DFT results

According to r2SCAN, NiGe (P4/nmm) has an imaginary part of the interband dielectric function at 3 eV of 17 and an imaginary part of the interband dielectric function at 5 eV of 13. According to r2SCAN, AlZn3Pt4Y2 (P-4m2) has an imaginary part of the interband dielectric function at 0.5 eV of 69, an imaginary part of the interband dielectric function at 0.75 eV of 60, an imaginary part of the interband dielectric function at 1 eV of 36, an imaginary part of the interband dielectric function at 1.25 eV of 26, an imaginary part of the interband dielectric function at 1.5 eV of 18 and an imaginary part of the interband dielectric function at 2 eV of 13. At the r2SCAN level, AuPt2Ca6 (Immm) shows an imaginary part of the interband dielectric function at 3 eV of 2.8 and an imaginary part of the interband dielectric function at 5 eV of 4.1. According to r2SCAN, Sr3Au3Ga8 (C2/m) has an imaginary part of the interband dielectric function at 0.5 eV of 94, an imaginary part of the interband dielectric function at 0.75 eV of 69, an imaginary part of the interband dielectric function at 1 eV of 49, an imaginary part of the interband dielectric function at 1.25 eV of 41, an imaginary part of the interband dielectric function at 1.5 eV of 33 and an imaginary part of the interband dielectric function at 2 eV of 21. According to r2SCAN, ScPd4Ag3 (I4/mmm) has an imaginary part of the interband dielectric function at 3 eV of 16 and an imaginary part of the interband dielectric function at 5 eV of 5.2. At the r2SCAN level, VNi9Sn2 (P4/mmm) shows an imaginary part of the interband dielectric function at 0.5 eV of 54, an imaginary part of the interband dielectric function at 0.75 eV of 70, an imaginary part of the interband dielectric function at 1 eV of 70, an imaginary part of the interband dielectric function at 1.25 eV of 67, an imaginary part of the interband dielectric function at 1.5 eV of 49 and an imaginary part of the interband dielectric function at 2 eV of 27. According to r2SCAN+rVV10, SrIrGe (P4/nmm) has an imaginary part of the interband dielectric function at 3 eV of 7.3 and an imaginary part of the interband dielectric function at 5 eV of 5.0. According to r2SCAN, Cr7Se8 (C2/m) has an imaginary part of the interband dielectric function at 3 eV of 3.5 and an imaginary part of the interband dielectric function at 5 eV of 8.3.